First-principles data

| Formula | Space group | Theory | Magnetic moment per atom [μB per atom] |
|---|---|---|---|
| monoclinic Tl2NiGeO5 | P2_1, No. 4 | r2SCAN+U | 0.0 |
| monoclinic PdZrF8 | P2_1/c, No. 14 | r2SCAN+rVV10 | 0.0 |
| LiMn2O4 | Pnma | r2SCAN+U | 1.0 |
| triclinic BiGeSe4 | P-1, No. 2 | r2SCAN+rVV10 | 0.0 |
| triclinic Cu2Fe2WS5 | P-1, No. 2 | r2SCAN+rVV10 | 0.0 |
| orthorhombic MgAlON | Pca2_1, No. 29 | r²SCAN | 0.0 |
| monoclinic Na6Co4O9Cl | Cm, No. 8 | r2SCAN+U | 0.0 |
| MgGa2TiO6 | Imma | r²SCAN | 0.0 |
| orthorhombic MgRu5 | Cmcm, No. 63 | r²SCAN | 0.0 |
| monoclinic Cs2KLi2I5 | C2/m, No. 12 | r²SCAN | 0.0 |
| cubic Ti6AlSb | Pm-3, No. 200 | GGA-PBEsol | 0.0 |
| monoclinic BiRuTaO7 | P2_1/c, No. 14 | r2SCAN+rVV10 | 0.0 |